Simulation summary

crystal & symmetry & case & method & result & observed \\
\hline
fluorite-type Al$_2$Pt & - & - & GGA-PBE & DOS near E$_F$ (about ±0.2 eV) 0.396 states/eV per atom; mean Fermi speed 9.898 10⁵ m/s & - \\
Si$_3$CGe$_2$ & P3m1 & neutral C self-interstitial ($\mathrm{C_{i}}$), 24-atom cell & GGA-PBEsol & DOS near E$_F$ (about ±0.4 eV) 0.251 states/eV per atom & - \\
NaI & Fm-3m & (110) surface, 11.3 Å film & GGA-PBEsol & calculated smallest valence-to-conduction band gap at the same k-point 3.171 eV & bulk NaI (rock salt, Fm-3m): band gap = 5.9 eV (mostly low-temperature values) \\
LuLaS$_3$ & P2$_1$/m & (100) facet, 13.7 Å film & GGA-PBE & surface energy γ 0.6 J/m2 & - \\
CdMgSSe & P3m1 & (11$\bar{2}$0) facet, 6.3 Å film & GGA-PBE & calculated VBM–CBM gap 2.4 eV & - \\
cubic ReO3 & Pm-3m & Ta substituting for Re, 12.5% Ta & GGA-PBE & lattice constant a 3.810 Å; average nearest-neighbor distance at the 6-coordinate dopant site 1.954 Å; change in average atomic volume 1.218 % & - \\
HfNiGeSi & Pmn21 & (100) surface, 5.8 Å film & PET-OMat-S (machine-learned potential) & surface energy γ 1.2 J/m2 & - \\
Al$_5$P$_3$As$_2$ & Imm2 & (100) facet, 7.9 Å film & r²SCAN & EA 4.3 eV & - \\